Simulation summary

Zr₄MoN₅ (R3̄m, #166) by optB88-vdW → density of states within about 0.2 eV of the Fermi energy 0.470 states/eV per atom
UFe₂In (Fm3̄m, #225) by MS0 (remark: doubtful) → density of states within about 0.2 eV of the Fermi energy 1.409 states/eV per atom, Fermi velocity averaged over the Fermi surface 2.095 10⁵ m/s, spin polarization ratio near the Fermi energy -42.70 %, largest local magnetic moment (spin contribution) 1.986 Bohr magnetons
Au₃PS₄ (I4̄2m, #121) by optB88-vdW → density of states within about 0.2 eV of the Fermi energy 0.076 states/eV per atom
TaAu₃ (Pm3̄m, #221) by mBEEF → density of states within about 0.2 eV of the Fermi energy 1.626 states/eV per atom, Fermi velocity averaged over the Fermi surface 2.132 10⁵ m/s